HSE06 run on Mg8Ag6Sn, thin film exposing the (10-11) face, thickness ≈ 13 Å, indices referred to the ordered cell finished: calculated band gap Eg = 0.00 eV
HSE06 run on (100) PtGaS surface [No. 4], 11.0-Å-thick slab finished: calculated band gap Eg = 0.53 eV